Calculated properties

At the DFT-PBEsol level, Al2GaInN4 (R-3m) ((0001) biaxial strain, ε = -1%) shows a calculated band gap of 2.1 eV.
At the MN12-SX level, BaPt (P63/mmc) shows a calculated band gap of 0.0 eV.
According to DFT-HSE06, GaInCu2O4 (P2/m) has a calculated band gap of 2.0 eV.
At the PBE0 level, Ga3In4P3As4 (R3m) shows a calculated band gap of 1.3 eV.
At the r2SCAN+D3(BJ) level, Sn4S6TeSe (Cm) shows a calculated band gap of 0.0 eV.
At the DFT-HSE06 level, Zn5MgO6 (P-3m1) (+1% uniaxial deformation along [0001], cell otherwise fixed) shows a calculated band gap of 3.1 eV.
According to DFT-HSE06, Pb2Cs2I2Cl3Br (Amm2) ([100]–[001] shear strain: +3.6%) has a calculated band gap of 2.4 eV.
According to DFT-r2SCAN, Cs6OS2 (P-3m1) has a calculated band gap of 2.5 eV.
At the DFT-PBEsol level, Cr3VSeS5 (P1) (remark: not the ground state) shows a calculated band gap of 0.0 eV.
According to HSE12s, indium monoantimonide (Cmcm) ((010) biaxial strain, ε = +3.6%) has a calculated band gap of 0.0 eV. As measured, unstrained InSb (zincblende, F-43m) has a band gap of 0.18 eV (298 K).
According to WC, SnCuRh2 (Fm-3m) (in the Rh2CuGe lattice) has a calculated band gap of 0.0 eV.
At the RS-DDH+SOC level, PbCa2Br6 (C2/m) ((001) biaxial strain, ε = +2.4%) shows a calculated band gap of 4.6 eV.
At the DFT-HSE06 level, KCsAs2O4 (C2) shows a calculated band gap of 3.9 eV.
At the r2SCAN+D3(BJ)-ATM level, PtRhCu10 (C2/m) shows a calculated band gap of 0.0 eV.
According to DFT-r2SCAN, Ge2SnS2Te (Cm) (remark: doubtful: it relaxed to a cell whose proportions differ from the given one's by over 8%) has a calculated band gap of 0.4 eV.
At the DFT-HSE06 level, MgZr2ScN (P4/mmm) (in the ScZr2ZnN lattice) shows a calculated band gap of 0.0 eV.
According to BLYP, IrLaScSr2 (P4/mmm) has a calculated band gap of 0.0 eV.
According to HISS, InK2RbCl4 (P2/m) has a calculated band gap of 4.6 eV.
According to rVV10, HgSnSe (Cmme) (+1% biaxial strain in the (001) plane) has a calculated band gap of 0.0 eV.
According to HSEsol, SbTe5 (P2/m) (+2% biaxial strain in the (001) plane) has a calculated band gap of 0.0 eV.
According to HSE12s, SiSSe (Cc) (on the lattice of GeSSe) has a calculated band gap of 3.8 eV.
At the DFT-HSE06 level, Al3Co2Ir (P4/mmm) shows a calculated band gap of 0.0 eV.
At the RS-DDH level, Rb5HBr3F (Cm) shows a calculated band gap of 6.1 eV.
According to DFT-r2SCAN, Zn4PbSeTe4 (R3m) (in the CdZn4SeTe4 lattice) has a calculated band gap of 1.0 eV.